## bare Cu(111), ordered monolayer of the alcohol C12H26O (R-OH → RO* + ½ H2, R = dodecyl), 5.21 molecules per nm², 2 per cell
rev-vdW-DF2 results
remark: this kind of calculation missed its lab check
ML thickness (top atom of uncoated substrate to top atom of film, leaving out H): 15.2 angstrom

## clean (0001) facet of α-phase Al2O3, ordered monolayer of the sulfonic acid C18H38O3S (R-SO3H → RSO3* + H*, R = octadecyl, H* on a surface anion), 5.11 molecules per nm², 1 per cell
rev-vdW-DF2 results
remark: this kind of calculation missed its lab check
ML thickness (top atom of uncoated substrate to top atom of film, leaving out H): 23.5 angstrom

## bare anatase TiO2(101), ordered monolayer of the carboxylic acid C11H5F17O2 (R-COOH → RCOO* + H*, R = 1H,1H,2H,2H-perfluorodecyl, H* on a surface anion), 3.45 molecules per nm², 2 per cell
rev-vdW-DF2 results
remark: this kind of calculation missed its lab check
ML thickness (top atom of uncoated substrate to top atom of film, leaving out H): 14.2 angstrom

## bare monoclinic ZrO2(-111), ordered monolayer of the phosphonic acid C2H7O3P (R-PO(OH)2 → RPO3H* + H*, R = ethyl, H* on a surface anion), 4.51 molecules per nm², 2 per cell
rev-vdW-DF2 results
remark: this kind of calculation missed its lab check; a proton has passed between the heads, so the equation gives their average form
ML thickness (top atom of uncoated substrate to top atom of film, leaving out H): 4.8 angstrom